Simulation summary

Crystal	Symmetry	Case	Method	Ordering energy ΔE_ord from a machine-learned interatomic potential, in cells optimised with that potential and not with DFT [meV per atom]
cubic Ti3Mn2CuO	Fd-3m, cubic	pair: Cu Mn	a learned potential, in random cells that it relaxed and DFT didn't	-73
Hf2Ta4W7	R-3m	pair: Ta W	a learned potential, in random cells that it relaxed and DFT didn't	137